Simulation summary

## C (Fd-3m), interstitial Co, charge -1, no free-carrier scattering
PBEsol (partly with r²SCAN force constants) + T-matrix and Boltzmann transport results
remark: the same calculation in r2SCAN missed its lab check on dopants that give free carriers; from a small supercell, whose images affect the defect strongly
threshold defect concentration (lowering the lattice thermal conductivity at 300 K by 10%): 9.2e+17 cm⁻³
threshold defect concentration (lowering the lattice thermal conductivity at 300 K by 50%): 1.2e+19 cm⁻³

## InGaZnO$_4$ (IGZO) (P2/m), O$_{i}$ center, cation-ordered structure, total magnetic moment 1 μB for q = +1 and 0 μB for q = 0
HSE06 + one-dimensional multiphonon theory results
remark: from an extrapolated curve; other routes probably dominate; such values missed their lab check badly, and real capture can be far faster
direct multiphonon capture cross-section at 300 K (hole capture at charge 0): 6.5e-17 cm²
direct multiphonon capture cross-section at 150 K (hole capture at charge 0): 5.6e-17 cm²
direct multiphonon capture cross-section at 450 K (hole capture at charge 0): 6.8e-17 cm²
direct multiphonon capture coefficient at 300 K (hole capture at charge 0): 5.3e-10 cm³/s
activation energy of the capture cross-section near 300 K (hole capture at charge 0): 0.01 eV

## a-HfOF$_2$, reaction Hf* + 4 F* + 3 Hhfac(g) → Hf vacancy + HfF(hfac)3(g) + 3 HF(g) at a top Hf atom (originally bonded to 6 F), 1.39 nm² slab cell
r²SCAN+rVV10 results
remark: this method missed its lab check on which materials etch; one site of one small amorphous model
overall reaction energy per atom removed: 2.35 eV

## TiN(111) with a mixed O/OH termination (O:OH = 2:1) filling all sites of the next N layer, N atom (in H5N2, which has no bond to the surface; bonded to 3 H and N; donating 2 H bonds to O) of reacted N2H4 (turned into H5N2 (with H from the slab, with no bond to the surface)), adsorbed at a surface density of 1.08 × 10¹⁴ per cm²
PBEsol ΔSCF on r²SCAN+rVV10 geometries results
remark: not checked against measurements; an idealized termination; other products may be lower; a charge-transfer final state, so the main line may lie higher
core-level N 1s binding-energy shift (relative to N bonded to 2 H and N in gaseous N2H4, after adding the adsorbate-free surface's work function): 0.39 eV

## the gas-phase dissociative ionization e⁻ + GeCp(OH) → GeCp + OH⁺ + 2 e⁻
ωB97M-V//ωB97X-D3(BJ) results
remark: not checked against measurements
thermochemical threshold energy at 0 K: 17.31 eV

## CH2C(C)C adsorbed on Ru(0001)
optB88-vdW//rev-vdW-DF2 results
remark: the same calculation in rev-vdW-DF2 missed its lab check
formation energy (against CH4(g) and H2(g)): 4.93 eV

## hydroxylated (101) surface of α-cristobalite SiO$_2$, 4.9 OH nm⁻², all single silanols, reaction O-SiMe2(NMe2)* + H → O-SiMe2(NMeCH2)* + H2 (hydrogen abstraction by a radical; following O-H* + SiMe2(NMe2)2 → O-SiMe2(NMe2)* + HNMe2; the grafted Si is bonded to one O of the surface), in-plane supercell area 1.63 nm²
HSE06-D3(BJ)//r²SCAN+rVV10 results
remark: not checked against measurements
activation barrier (from the adsorbed state): 0.12 eV
transition-state energy (relative to the separated reactants): 0.17 eV
reverse barrier (from the adsorbed products): 0.50 eV
overall barrier (largest rise from any state to a later one, desorption included): 0.17 eV

## solid Al2(NEt2)2(tBu)2Cl2, hypothetical molecular solid isotypic with the gallium analogue, P$\bar{1}$, Z(primitive) = 1
r²SCAN+rVV10//rev-vdW-DF2 results
remark: the same calculation in rev-vdW-DF2 missed its lab check on differences between like compounds; melting and decomposition are ignored
log10 of the vapor pressure in Pa (25 °C): -6.9
log10 of the vapor pressure in Pa (150 °C): 0.2
log10 of the vapor pressure in Pa (200 °C): 2.0
log10 of the vapor pressure in Pa (250 °C): 3.4
sublimation temperature at a vapor pressure of 1 Torr: 479 K

## SiOₓ glass (x = 1.75, simulated as Si$_{40}$O$_{70}$), one H2O molecule, energetically preferred site in one glass model, centered 2.82 Å from the nearest atom of the unperturbed network, closest approach H–O at 2.11 Å
PBE0-D3(BJ) on r²SCAN+rVV10 geometries results
remark: not checked against measurements; the glass is a bond-switching model
solution energy (from the free gas, negative if bound): -0.53 eV

## rutile TiO$_2$ supercell (16 formula units) containing 1 oxygen vacancy and 2 Al substituting for Ti, single-domain epitaxial (001) film at 0 K, biaxial strain of +1%, fixed cell, most stable of the arrangements tested, Cm phase, ideal rutile frame with a ≤ b
DFT-PBEsol results
remark: the same calculation in r2SCAN+rVV10 missed its lab check; the rutile cell can't hold a distortion that may lower it; functionals disagree over twofold along one direction; functionals disagree on whether it's polar; the cell is polar, so this may be a frozen ferroelectric's response; undoped rutile TiO2 comes out much too soft
lowest principal static permittivity: 79.3
middle principal static permittivity: 154
highest principal static permittivity: 238

## amorphous 1:4:1 indium-gallium-zinc oxide, O atom (bonded to 3 Ga; 2.95 Å from the defect) at interstitial H (charge +1; as a hydroxyl; nearest metals Ga at 2.5 Å, Ga at 2.5 Å, Ga at 2.7 Å, Ga at 2.7 Å and Ga at 2.8 Å)
DFT-r2SCAN results
remark: such values missed their lab check; a learned potential made the glass
quadrupole coupling C_Q of ¹⁷O: 4.45 MHz
field-gradient asymmetry η: 0.59

## amorphous 4:2:3 indium-gallium-zinc oxide, In atom (bonded to 6 O at 2.08 to 2.40 Å) (the higher in coupling of 2 such), defect-free, melt-quenched sample 2
DFT-r2SCAN results
remark: such values missed their lab check, which had only other elements; a learned potential made the glass
quadrupole coupling C_Q of ¹¹⁵In: 277 MHz
field-gradient asymmetry η: 0.65